Computed values

formula, space group, method, ρλ along the worst axis [×10⁻¹⁶ Ω m²]
TiRhZn, P-3m1, r2SCAN, 22.5